Computed values

We ran TASK on r2SCAN geometries on heavily doped CdTe (F-43m) with 6.25% substitution of Te by Cl ([Cl] = 9.0×10²⁰ cm⁻³) (ordered neutral dopants, r2SCAN+rVV10 lattice parameters of the pristine host, spin-orbit coupling neglected) (remark: not checked against measurements) and found that its host-core-aligned shift of the valence band maximum (VBM) with doping is -0.123 eV, its remaining spectral weight at the top of the valence band is 90 %, its Cl contribution to the valence band maximum is 0.6 %, its energy shift of the bottom of the conduction band on doping, with the cores of the host atoms lined up is -0.278 eV, its CBM spectral weight is 94 % and its percentage contribution of chlorine to the conduction band minimum (CBM) is 2.0 %.
When 2H-MoSe₂:Ru (P63/mmc, [Ru] = 6.7×10²⁰ cm⁻³, 4.17% of Mo sites) (bulk layered crystal, periodic neutral dopants, undoped r2SCAN+rVV10 lattice, site symmetry mm2, no SOC) is calculated with r2SCAN on r2SCAN+rVV10 geometries (remark: not checked against measurements; another form is close in energy, and other methods may prefer it), the host-core-aligned shift of the valence band maximum (VBM) with doping is -0.080 eV, the remaining spectral weight at the top of the valence band is 85 %, the Ru contribution to the valence band maximum is 5.6 %, the energy shift of the bottom of the conduction band on doping, with the cores of the host atoms lined up is -0.012 eV, the CBM spectral weight is 67 % and the percentage contribution of ruthenium to the conduction band minimum (CBM) is 3.1 %.
We ran LAK on r2SCAN geometries on tetragonal SnO₂ (P42/mnm) doped with 5.7×10²⁰ cm⁻³ S (1.04% of the O sites) (periodic neutral doping, host r2SCAN lattice, single mirror plane at the site, without spin-orbit coupling) (remark: not checked against measurements; another form is close in energy, and other methods may prefer it) and found that its host-core-aligned shift of the valence band maximum (VBM) with doping is -0.054 eV, its remaining spectral weight at the top of the valence band is 83 %, its S contribution to the valence band maximum is 3.2 %, its energy shift of the bottom of the conduction band on doping, with the cores of the host atoms lined up is 0.056 eV, its CBM spectral weight is 99 % and its percentage contribution of sulfur to the conduction band minimum (CBM) is 0.7 %.
We ran DFT-r2SCAN on heavily doped CdTe (F-43m) with 1.56% substitution of Cd by Li ([Li] = 2.3×10²⁰ cm⁻³) (ordered neutral dopants, r2SCAN+rVV10 lattice parameters of the pristine host, spin-orbit coupling neglected) (remark: not checked against measurements) and found that its host-core-aligned shift of the valence band maximum (VBM) with doping is 0.018 eV, its remaining spectral weight at the top of the valence band is 98 %, its Li contribution to the valence band maximum is 0.1 %, its energy shift of the bottom of the conduction band on doping, with the cores of the host atoms lined up is 0.044 eV, its CBM spectral weight is 98 % and its percentage contribution of lithium to the conduction band minimum (CBM) is 0.1 %.
When diamond (space group Fd-3m) doped with 3.12 at.% substitutional arsenic on carbon sites (5.5×10²¹ atoms/cm³) (periodic dopants in the neutral charge state, lattice vectors of the r2SCAN-relaxed undoped host, spin-orbit effects omitted) is calculated with HSE06 on r2SCAN geometries (remark: not checked against measurements), the host-core-aligned shift of the valence band maximum (VBM) with doping is 0.006 eV, the remaining spectral weight at the top of the valence band is 95 %, the As contribution to the valence band maximum is 5.0 %, the energy shift of the bottom of the conduction band on doping, with the cores of the host atoms lined up is -0.471 eV, the CBM spectral weight is 95 % and the percentage contribution of arsenic to the conduction band minimum (CBM) is 15 %.
We ran LAK on r2SCAN geometries on heavily doped AlP (F-43m) with 1.56% substitution of P by S ([S] = 3.8×10²⁰ cm⁻³) (periodic dopants in the neutral charge state, lattice vectors of the r2SCAN-relaxed undoped host, spin-orbit effects omitted) (remark: not checked against measurements) and found that its host-core-aligned shift of the valence band maximum (VBM) with doping is -0.022 eV, its remaining spectral weight at the top of the valence band is 97 %, its S contribution to the valence band maximum is 0.2 %, its energy shift of the bottom of the conduction band on doping, with the cores of the host atoms lined up is -0.028 eV, its CBM spectral weight is 99 % and its percentage contribution of sulfur to the conduction band minimum (CBM) is 1.5 %.
We ran LAK on r2SCAN geometries on F-43m 3C-SiC with 1.56% Tl occupancy of the C site (7.6×10²⁰ cm⁻³) (periodic dopants in the neutral charge state, lattice vectors of the r2SCAN-relaxed undoped host, spin-orbit effects omitted) (remark: not checked against measurements) and found that its host-core-aligned shift of the valence band maximum (VBM) with doping is -0.111 eV, its remaining spectral weight at the top of the valence band is 88 %, its Tl contribution to the valence band maximum is 0.5 %, its valence band edge spin splitting (minority minus majority) is 0.010 eV, its energy shift of the bottom of the conduction band on doping, with the cores of the host atoms lined up is -0.030 eV and its CBM spectral weight is 95 %.
When heavily tin-doped InN (P63mc, 6.25% of the indium replaced, 2.0×10²¹ dopant atoms/cm³) (periodic dopants in the neutral charge state, lattice vectors of the r2SCAN-relaxed undoped host, spin-orbit effects omitted) is calculated with HSE06 on r2SCAN geometries (remark: not checked against measurements), the host-core-aligned shift of the valence band maximum (VBM) with doping is -0.071 eV, the remaining spectral weight at the top of the valence band is 90 %, the Sn contribution to the valence band maximum is 0.3 %, the energy shift of the bottom of the conduction band on doping, with the cores of the host atoms lined up is -0.334 eV, the CBM spectral weight is 97 % and the percentage contribution of tin to the conduction band minimum (CBM) is 4.4 %.